crystal, symmetry, system, method, remark, result
clean (110) surface of molybdenum, -, "reaction MoO2Cl2 → MoO2Cl* + Cl* at a full inhibitor layer of trichloro(propyl)silane (bound by Si(nPr)Cl3 → SiC3H7* + 3 Cl*; 2.0 per nm²), 1.54 nm² of surface per supercell", rev-vdW-DF2//r2SCAN+rVV10, "not checked against measurements; the inhibitors move aside, over an unknown barrier; the top may be a constrained point on the way into the layer", transition-state energy (relative to the separated reactants) -0.53 eV
"Cl-covered Pd(110) at a coverage of 7.0 Cl atoms/nm², starting from the clean surface", -, "periodic surface cell, 0.86 nm² in area", r2SCAN+rVV10, its electronic state is in doubt; r2SCAN+rVV10's magnetism here may be an artefact; this method missed its lab check on level shifts, work function 6.05 eV; change in work function from the unmodified surface 1.30 eV
dissociation of adsorbed SiHCH3 to adsorbed CH3 and SiH on NiSi(111), -, -, non-spin-polarized r2SCAN+rVV10//rev-vdW-DF2, the same calculation in rev-vdW-DF2 missed its lab check; these minima needn't be the lowest, forward barrier from the local minimum just before the transition state 0.696 eV; reverse barrier from the local minimum just after the transition state 0.734 eV
SiFI adsorbed on Si-terminated CoSi2(111), -, -, rev-vdW-DF2, -, net Bader charge on the adsorbate 0.06 e; work function change on adsorption (one adsorbate per 1.12 nm²) 0.03 eV; highest harmonic wavenumber of the adsorbate 813 cm-1
α-GaN, -, "point defect Mn_Ga, charge -1, spin 5/2, about C3v symmetry, nucleus: N with 3 Ga at 1.90 to 1.91 Å and 1 Mn at 2.08 Å, 2.08 Å from the atom with the most spin", HSE06, -, net p spin on the atom (in its PAW sphere) 0.014 electrons
complex of one oxygen vacancy and added NH near the boundary between an amorphous SiO2 film and the underlying amorphous InGaZnO4 (atomistic model 2), -, 1.2 Å into the a-InGaZnO4 from interface 1, HSE06, one site in one model; shallow levels aren't counted, stable charge with the Fermi level at the VBM of amorphous InGaZnO4 1 e; stable charge with the Fermi level at the CBM of amorphous InGaZnO4 0.00 e
α-Al2O3, R-3c, "Ge on Al's site next to Si on Al's site, charge -2, atom: Ge with 3 O at 2.01 Å, 1 Si at 2.21 Å and 1 Al at 2.56 Å, part of the defect", PBEsol ΔSCF on r2SCAN geometries, such values missed their lab check, core-level Ge 2p binding-energy shift (relative to Ge on Al's site at charge +1) -4.25 eV
alpha-Co, -, point defect Ir_Co, RPBE, this method missed its lab check, lowest principal value of the elastic dipole (positive if it expands the crystal) 5.3 eV; middle principal value of the elastic dipole (positive if it expands the crystal) 6.2 eV; highest principal value of the elastic dipole (positive if it expands the crystal) 6.2 eV
the aqueous cleavage of the Si-O bond of SiF3-OSi(OH)3 (a cluster model of SiO2) by water (helped by H2PO4⁻), -, "3 further explicit waters, etchant at 1 mol/L, associative path", LC-ωPBE-D3(BJ)/SMD//B3LYP-D4, this method missed its lab check, "Gibbs energy of the reactant complex relative to the separated reactants (25 °C) -2.7 kJ/mol; Gibbs energy of the first intermediate relative to the separated reactants (adduct, 25 °C) -12.3 kJ/mol; Gibbs energy of the second intermediate relative to the separated reactants (adduct, 25 °C) -28.2 kJ/mol; Gibbs energy of the third intermediate relative to the separated reactants (adduct, 25 °C) 14.1 kJ/mol; Gibbs energy of the fourth transition state relative to the separated reactants (Si-O breaks, 25 °C) 20.6 kJ/mol; Gibbs energy of the product complex relative to the separated reactants (25 °C) 0.1 kJ/mol"
gas-phase reaction CH3CH(OH)CH2NCH2 → CH3CHOH + CH2NCH2, -, -, r2SCAN-D4//PBE0-D3(BJ), not checked against measurements, reaction enthalpy at 298 K 270.4 kJ/mol
wurtzite AlN with Gd on 8.33% of the cation sites, -, "(0001) film at +1% biaxial strain, one quasi-random Al44Gd4N48 cell, lowest unconstrained path found for polarization reversal in 48 formula units", r2SCAN+rVV10, not checked against measurements, switching barrier 68.5 meV per formula unit
"aqueous conversion of [Ti(C4H3O5)(OH)(H2O)2] (distorted octahedral, singlet, ligand bound by 1 alcohol O and 2 carboxyl O) to [Ti(C4H5O5)(OH)3] (octahedral, singlet, ligand bound by 1 alcohol OH and 2 carboxyl O, protonated at carboxyl O and coordinated alcohol O)", -, "balanced by liquid water; ligand, in any protonation state: L-malate", ωB97M-V/SMD//B3LYP-D4 with no outer waters, not checked against measurements, standard Gibbs energy change at 25 °C 9.7 kJ/mol
"GaAs(110), with one OH on each top Ga and one H on each top As", -, "Cl atom (in ClMoO2; bonded to Mo) of the adsorbed product of the step O-H* + MoO2Cl2 → O-MoO2Cl* + HCl, coverage 0.74 per nm²", r2SCAN on r2SCAN+rVV10 geometries, "the surface is metastable, as it has a lower form; the product may have lower forms; less sure, as electrons probably drifted into a level that the hole pulls down", "Bader charge of Cl (with the core hole, counting its charge) 0.14 e; adsorbate's gain of Bader electrons with the core hole (which overstates the charge transfer) 0.27"
elementary step CH3C(CH3)NCCH2* + * → CH3C(CH2)NCCH2* + H* on NiSi2(111) with Si termination, -, -, RPBE//rev-vdW-DF2, -, activation barrier from the adsorbed reactant 0.90 eV
amorphous Si3N4 with surface densities of 4.3 NH2 and 4.3 NH per nm², -, "reaction N-[C4H8O]* + HfCp2Me2 → N-Hf(C5H5)2Me* + [C4H8O]Me* (HfCp2Me2 = bis(cyclopentadienyl)dimethylhafnium) at a full inhibitor layer of butanal (bound by butanal → C4H8O*; 0.9 per nm²), 1.16 nm² of surface per supercell", HSE06-D3(BJ)//r2SCAN+rVV10, "not checked against measurements; a structure isn't fully relaxed; from a constrained structure, not a true saddle; its edge-sharing tetrahedra may be unusually reactive; one patch of a glass that a learned potential made; the slab has a lower form", transition-state energy (relative to the separated reactants) 3.73 eV; activation barrier (from the adsorbed state) 4.72 eV
bimolecular surface step from Al(N(CH3)2)3* + Ta(CH3)3Cl2* to Al(N(CH3)2)3Cl* + Ta(CH3)3Cl* on Al3Ta(110) terminated by Al atoms, -, -, rev-vdW-DF2, -, Ta-Cl distance in the transition state (breaking bond) 3.24 Å; Al-Cl distance in the transition state (forming bond) 2.86 Å; magnitude of the transition state's imaginary frequency (rigid slab) 105 cm-1; zero-point correction to the forward barrier 0.08 eV
"Si(110), with one H on each top Si atom", -, "reaction PCl3 → PCl2* + Cl* (opening one of the surface's Si-Si bonds), 1.25 nm² cell, gas at 10 Pa", transition-state theory on HSE06-D3(BJ)//r2SCAN+rVV10, "r2SCAN+rVV10 missed its lab check on sticking probabilities; the product can fall back, so it assumes a further step that takes 1 s; with estimated vibrations", "log10 of the net rate per site in s⁻¹, ignoring competing reactions (150 °C) -25.2; log10 of the net rate per site in s⁻¹, ignoring competing reactions (250 °C) -20.3; log10 of the net rate per site in s⁻¹, ignoring competing reactions (350 °C) -17.0; log10 of the net rate per site in s⁻¹, ignoring competing reactions (450 °C) -14.6"
substitutional nitrogen impurity (N_O) in an amorphous oxide of In and Ga in the atomic ratio 1:5, -, "O site, first coordination shell in the undefected structure: 3 Ga at 1.84, 1.84, 1.92 Å", HSE06 (relaxed in HSE06), "a learned potential made the glass; not checked against measurements, and a related check on crystals missed; one site in one model; includes a lasting rearrangement of the glass", effective correlation energy U -0.30 eV
substitutional Ga on one Si site 4.1 Å below the Si-terminated NbSi2(10-12) surface, -, -, BEEF-vdW on rescaled rev-vdW-DF2 geometries, the same calculation in rev-vdW-DF2 missed its lab check on pure metals, "substitution energy (Ga taken from gaseous GaH3 minus 3/2 H2, Si returned to solid Si) -0.74 eV"
first intermediate on the reaction profile for Ge-O bond breaking in water with H2SO4 as the etchant (GeO2 represented by the Ge(OH)3-OGe(OH)3 cluster), -, "3 further explicit waters, etchant at 1 mol/L, its parts already together, associative path; at this point: adduct", ωB97M-V/SMD//B3LYP-D4, -, Ge-O Wiberg bond order (bond to the leaving group) 0.72; intrinsic atomic orbital charge on the central Ge 1.75 e; intrinsic atomic orbital charge on the leaving O -0.93 e
"dissociative electron ionisation of isolated Sb(NH2) (products: Sb, NH2⁺, 2 e⁻)", -, -, CCSD(T)//ωB97X-D3(BJ), not checked against measurements; a ground state's spin is unsure, thermochemical threshold energy at 0 K 13.38 eV
hydroxylated (-111) face of monoclinic-phase HfO2 bearing 2.3 terminal and 2.3 bridging OH groups per square nanometer, -, "C atom (in C6H18HfN3O3; bonded to 3 H and N; one of 5 alike) of the adsorbed product of the step O-Hf(NMe2)3* + O3 → O-Hf(NMe2)2(NMeCH2-OOOH)* (earlier: Hf(NMe2)4 binds at O-H and loses NMe2 as HNMe2), adsorption density 0.76 nm⁻²", r2SCAN+rVV10, the product may have lower forms, shortest bond length C-H 1.08 Å; longest bond length C-H 1.10 Å; bond length C-N 1.47 Å; height above the adsorbate-free surface's top heavy atom 1.7 Å
cubic Sc2O3, Ia-3, P on O's site, DD-RSH-CAM, an unsure finite-size correction; the host's gap may be too wide; this method missed its lab check, transition level above valence band (+5/+1) 3.61 eV; transition level below conduction band (+5/+1) 3.67 eV
gas-phase dissociative ionization e⁻ + HfF4(PMe3) → HfF3(PMe3)⁺ + F + 2 e⁻, -, -, PBE0-D3(BJ)//ωB97X-D3(BJ), not checked against measurements, thermochemical threshold energy at 0 K 12.03 eV